GFN1-xTB (tight binding) gives cubic NiSi₂ (nickel disilicide) (Fm-3m) (-3% [001] uniaxial strain) (remark: without LO-TO splitting) a top optical phonon of 238 cm-1.

DFT-PBEsol predicts that monoclinic ordered Hf₀.₅Zr₀.₅GeO₄ (Cm) has an energy of formation of -2.51 eV/atom.